Simulation summary

DFT (PBEsol) predicts that Mg2TiAl (P4/mmm) has a phonon-limited resistivity at 300 K of 14.3 μΩ cm. DFT (PBEsol) predicts that tetragonal Ti₂TaIn intermetallic (P4/mmm) has a phonon-limited resistivity at 300 K of 33.2 μΩ cm. DFT (PBEsol) gives tetragonal HfZrSn intermetallic (I4mm) (at the lattice parameters of HfNbSn) a phonon-limited resistivity at 300 K of 42.7 μΩ cm. DFT (PBEsol) predicts that rhombohedral Sr₂PtPd₃ intermetallic (R3̄m) has a phonon-limited resistivity at 300 K of 22.0 μΩ cm. DFT (r2SCAN) predicts that orthorhombic titanium vanadium carbide (Ti₂VC₃) (Immm) has a phonon-limited resistivity at 300 K of 28.7 μΩ cm. DFT (r2SCAN) gives tetragonal YTiAl intermetallic (P4/nmm) a phonon-limited resistivity at 300 K of 91.1 μΩ cm. DFT (r2SCAN) gives hexagonal Mg₃Pd₂CuGa₃ intermetallic (P6̄2m) a phonon-limited resistivity at 300 K of 16.4 μΩ cm. DFT (r2SCAN) predicts that tetragonal PtNiCuAl₃ intermetallic (P4mm) has a phonon-limited resistivity at 300 K of 12.1 μΩ cm.